Calculated properties

Ge₄Si₃C in R3m, neutral Si-on-C antisite (SiC), 32-atom supercell, elemental reference states
functional: DFT-PBEsol
defect formation enthalpy ΔHf: -2.90 eV

CaMg₂Bi₂ in P-3m1, (0001)-oriented surface, t_film = 7.6 Å
functional: DFT-PBEsol
E_surf: 0.56 J m⁻²

Cd5SSe4 in Imm2, neutral S-on-Se antisite (site 2 of 2), 30-atom cell
functional: DFT-r2SCAN
mean outward relaxation of the nearest neighbours around the defect: -0.086 Å
maximum change in position of a host atom: 0.090 Å

Au₃MgZn₂ in P-3m1
functional: DFT-PBEsol
ρ: 12.92 g/cc
mean NN distance: 2.672 Å
cell length a: 4.475 Å
lattice constant c: 5.528 Å
average distance d_avg from Zn to the 8 nearest atoms: 2.732 Å
average distance d_avg from Mg to the 8 nearest atoms: 2.819 Å

bismuth telluride, neutral Bi-on-Te antisite (BiTe) (6-fold site) in a sheet, 35-atom simulation cell
functional: DFT-HSE06
remark: doubtful
net spin magnetic moment per cell: 1 μB

cobalt in Fd-3m, (111)-oriented surface, t_film = 5.6 Å
functional: DFT-PBEsol
E_surf: 2.82 J m⁻²
expt.: Co (phase not stated): mean surface energy 2.282 J/m² (high temperature, printed temperature unit doubtful)

WMoSi₄ in C2/m, (100)-oriented surface, t_film = 7.8 Å
functional: DFT (LDA)
N(E) within ~0.2 eV of EF: 0.508 states/eV per atom

Mo₂S₃Se in P2/m, nanosheet, N = 2 layers
functional: PBE+D3(BJ)
remark: doubtful
me*: 0.78 m₀

Mg₃ZnO₄ in P-6m2, neutral missing Mg atom (VMg) (site 1 of 2), 32-atom supercell, elemental reference states
functional: DFT (LDA)
remark: doubtful: it includes the strain energy of another functional's geometry
defect formation enthalpy ΔHf: 8.73 eV

aluminum arsenide in Cmc2₁, Hg-on-Al substitution (HgAl), (10-10)-oriented, in-plane biaxial strain of -1%, 1 of 16 sites doped
functional: DFT-PBEsol
cell length a: 3.971 Å
lattice constant b: 7.043 Å
lattice constant c: 6.527 Å
mean dopant–neighbour distance over the 4 closest atoms: 2.592 Å
change in average atomic volume: 0.792 %

In₂GaAl₃P₆ in P31m
functional: SevenNet-0 (machine-learned potential)
G_Hill: 32.18 GPa
Hill-averaged Young's modulus: 84.50 GPa
second-order elastic constant C11: 119.4 GPa
second-order elastic constant C12: 56.25 GPa
second-order elastic constant C13: 47.97 GPa
second-order elastic constant C33: 134.0 GPa

SrPd₂As₂ in P2/m, Pt-on-Pd substitution (PtPd), on 1 of 12 sublattice sites
functional: DFT-PBE
N(E) within ~0.4 eV of EF: 0.416 states/eV per atom

Ag₃In in Cmmm, neutral missing Ag atom (VAg) (site 1 of 2), biaxial ε∥ = +0.5% on (110), 32 atoms/cell
functional: DFT-PBE
N(E) within ~0.4 eV of EF: 0.311 states/eV per atom

Ni₂PAsS₂ in P2₁
functional: PET-OMat-S (machine-learned potential)
ΔHf: -0.35 eV/atom

Ga₂InP₂As in Imm2
functional: HSE06@PBE
calculated lowest direct band-gap energy E_dir: 1.508 eV

zinc-blende SiGe in F-43m, (110) surface, 13.8 Å film, hydrogen-capped
functional: DFT-PBE
CBM depth below vacuum: 3.43 eV

Cd₂AsP₃ in C2, neutral interstitial P (Pᵢ), 24-atom supercell, elemental reference states
functional: DFT-PBE
remark: doubtful: it includes the strain energy of another functional's geometry
defect formation enthalpy ΔHf: 2.11 eV

InScO3 in C2/m, (001) surface, 13.1 Å film
functional: AM05
calculated lowest direct band-gap energy E_dir: 2.842 eV

Ti₄CN₃ in P4/mmm, (110)-oriented surface, t_film = 6.4 Å
functional: PET-OMat-S (machine-learned potential)
E_surf: 1.21 J m⁻²

L12 TiCo₃ in Pm-3m, (111)-oriented surface, t_film = 4.1 Å
functional: DFT-PBE
N(E) within ~0.2 eV of EF: 1.153 states/eV per atom
near-EF spin polarization: -49.58 %
largest on-site spin moment: 1.189 μB

Al₃InP₂Sb₂ in P1, neutral In-on-Al antisite (InAl) (site 1 of 3), 32-atom supercell, elemental reference states
functional: DFT-PBEsol
remark: doubtful: it includes the strain energy of another functional's geometry
defect formation enthalpy ΔHf: 0.43 eV

zinc iodide in P-3m1
functional: rev-vdW-DF2
cell length a: 4.054 Å
lattice constant c: 6.744 Å
ρ: 5.523 g/cc
mean NN distance: 2.855 Å
average distance d_avg from Zn to the 6 nearest atoms: 2.855 Å
expt.: a = 4.25, c = 6.54 Å (CdI2 type), density 4.7 g/cm³ (CdI2 type)

zinc-blende magnesium telluride, Sb-on-Mg substitution (SbMg), Sb doping level: 3.7%
functional: DFT-PBE
cell length a: 6.531 Å
mean dopant–neighbour distance over the 4 closest atoms: 3.061 Å
change in average atomic volume: 1.084 %

W₂MoSi₆ in Immm, Ge-on-Si substitution (GeSi) (next to 1 Mo, 5 Si and 4 W), on 1 of 18 sublattice sites
functional: PET-OMat-S (machine-learned potential)
energy of substitution: 0.73 eV

K4MgNi3F12 in Im-3m
functional: r2SCAN0
remark: not the ground state
net spin moment: 0.30 Bohr magnetons per atom

alpha-dicobalt silicide, (100)-oriented surface, t_film = 7.3 Å
functional: DFT-PBE
electron work function: 4.49 eV

In₂PSb in P3m1, (11-20)-oriented surface, t_film = 6.6 Å
functional: DFT-PBEsol
mean NN distance: 2.599 Å
geometric slab thickness excluding atomic radii: 5.171 Å
shortest interatomic distance d_min: 2.503 Å

epsilon-dititanium nitride in P4₂/mnm, (100)-oriented surface, t_film = 7.4 Å
functional: DFT-PBE
N(E) within ~0.2 eV of EF: 1.202 states/eV per atom

MoFeAl6 in C2/m, (010) surface, 9.1 Å film
functional: DFT (LDA)
remark: doubtful
electron work function: 4.56 eV

MgSb2O6 in P42/mnm, (100) surface, 4.7 Å film
functional: DFT-PBE
remark: doubtful: it includes the strain energy of another functional's geometry
E_surf: 1.12 J m⁻²

CsMnP in P4/nmm, (100)-oriented surface, t_film = 9.5 Å
functional: DFT (LDA)
N(E) within ~0.2 eV of EF: 0.753 states/eV per atom
near-EF spin polarization: -30.45 %
largest on-site spin moment: 2.381 μB

Ga₂AlNAs₂ in Imm2, (100)-oriented surface, t_film = 7.4 Å
functional: DFT-PBEsol
E_surf: 0.66 J m⁻²